First-principles data

According to r2SCAN, Sc4Mg5Pd2 [P2/m] has an imaginary part of the dielectric constant due to interband transitions at 0.5 eV of 109, an imaginary part of the dielectric constant due to interband transitions at 0.75 eV of 59, an imaginary part of the dielectric constant due to interband transitions at 1 eV of 35, an imaginary part of the dielectric constant due to interband transitions at 1.25 eV of 22, an imaginary part of the dielectric constant due to interband transitions at 1.5 eV of 16 and an imaginary part of the dielectric constant due to interband transitions at 2 eV of 12.
At the r2SCAN level, BaEr4Si5O17 [P2_1/m] shows an O 2p electron count per atom (filled states) of 5.1 and a normalized first moment of the occupied O 2p projected density of states about the VBM of -2.25 eV.
According to r2SCAN+rVV10 shifted to the HSE06 gap, Cs3TlCu2Br8 [P-3m1] has a calculated onset energy in excess of the band gap Eg of 0.13 eV, a direct-transition absorption onset at α = 10 × 10⁴ cm⁻¹ of 0.70 eV, an absorption coefficient at 589 nm from direct transitions of 15 per μm and an ideal PCE at 0.5 μm absorber thickness (direct transitions only) of 11.5 %.
According to r2SCAN+U, FeV2O5 [Cmcm] has an electron density-of-states effective mass of 6.4 m_0, a NC (300 K) of 4.1e+20 cm^-3, an E(next same-spin CB) − E(lowest CB) of 0.00 eV, a hole effective mass of 4.4 m_0, a hole DOS mass mdh of 4.8 m_0 and a VB effective density of states at 300 K of 2.6e+20 cm^-3.